| Compound | Space group | System | Theory | Result |
|---|---|---|---|---|
| Cs2CaSnO4 | P-1 | P2/m order | vdW-DF | calculated energy band gap 2.2 eV |
| monoclinic LiCd2GaSe3S | Cm | Cm order with 50% unlike pairs | r²SCAN | formation energy from the elements -0.9 eV per atom |
| monoclinic CaSbO3 | C2/m | - | MACE-MPA-0 (machine-learned potential) | incompressibility 122 GPa |
| IrMoO5 | Amm2 | at 2 GPa | r²SCAN | atomic volume 13 A^3/atom |
| Co2PdSiO4 | Fmm2 | -1.5% biaxial strain in the (001) plane | HSE06 | net spin moment 0.8 Bohr magnetons per atom |
| trigonal Sc3Cu3SeS5 | P31m | - | HISS | calculated E_g^dir 3.094 eV; direction-averaged hole mass m_h (harmonic mean) 1.045 m_0 |
| tetragonal Nb2MoAl | P4/mmm | - | HSE06 | density of states N(E) averaged over approximately E_F ± 0.4 eV 0.516 states/eV per atom |
| γ-TeO2 | - | +4.5% shear strain between [010] and [100] | r²SCAN | effective mass of electrons 0.65 m_0 |